First-principles data

alpha-quartz SiO2 in P3221, P on Si's site next to P on Si's site, net spin 1 μB at charge -1 and 0 μB at charge -2, in a metastable form at charge -1 | r2SCAN (remark: one charge is never the lowest (negative U); one vibration describes it poorly; such values missed their lab check) | Huang–Rhys S of the final charge state -1 after a vertical transition at the geometry of charge state -2: 71 | ħω_eff, charge state q = -1, along the -1/-2 configuration coordinate: 19 meV | Huang–Rhys S of the final charge state -2 after a vertical transition at the geometry of charge state -1: 62 | ħω_eff, charge state q = -2, along the -1/-2 configuration coordinate: 24 meV | emission FWHM at 0 K for hole capture in charge state -2: 0.54 eV